HSE06 on r²SCAN geometries gives an O atom (bonded to 1 In and 3 Zn at 1.87 to 2.20 Å) in amorphous InGaZnO4 (defect-free, quenched sample 2) (remark: such values missed their lab check; a learned potential made the glass) a C_Q(¹⁷O) of -2.59 MHz.